| Formula | Space group | System | Method | Largest local magnetic moment (spin contribution) [μB] |
|---|---|---|---|---|
| CrRb3H6 (110) | Fm-3m, cubic | 6.2 Å film | r2SCAN+rVV10 | 2.337 |